Simulation summary

r2SCAN+rVV10 predicts that Mn on Mo's site beside an adatom of H in free-standing monolayer 2H-MoSe2 (remark: the same atoms are lower as another defect; not checked against measurements) has a formation energy when neutral (from α-Mn, H2 gas and bcc Mo) of 2.14 eV.
HSE gives a neighbouring pair of Cl_S substitutions in the same S sublayer of a free-standing 2H-MoS2 monolayer (remark: a lower bound, as the guest's own compounds aren't counted; not checked against measurements) an energy of formation when neutral, molybdenum-rich, taking chlorine from Cl2 gas of -0.65 eV and an energy of formation when neutral, sulfur-rich, taking chlorine from Cl2 gas of 2.27 eV.
r2SCAN+rVV10 gives Mo_W in free-standing monolayer 2H-WS2 under 4% biaxial tensile strain (remark: a lower bound, as the guest's own compounds aren't counted; not checked against measurements) an E_f (q = 0, W-rich, μ_Mo = μ(bcc Mo)) of -0.28 eV and an E_f (q = 0, S-rich, μ_Mo = μ(bcc Mo)) of -2.67 eV.
rev-vdW-DF2 gives F on Se's site in free-standing monolayer WSe2 (2H) under 2% biaxial compression (remark: a lower bound, as the guest's own compounds aren't counted; not checked against measurements) an energy of formation when neutral, tungsten-rich, taking fluorine from F2 gas of -1.33 eV and an energy of formation when neutral, selenium-rich, taking fluorine from F2 gas of -0.60 eV.
HSE gives substitutional defect Ti_W in an unsupported 2H-WTe2 sheet one monolayer thick (remark: a lower bound, as the guest's own compounds aren't counted; not checked against measurements) a defect formation energy in the neutral charge state, W-rich limit, hcp Ti reference of -1.15 eV and a defect formation energy in the neutral charge state, Te-rich limit, hcp Ti reference of -1.54 eV.
HSE predicts that substitutional defect Ti_Se in an unsupported InSe sheet one monolayer thick (remark: the same atoms are lower as another defect; not checked against measurements) has a formation energy, neutral charge state, elemental references hcp Ti and solid Se of 3.62 eV.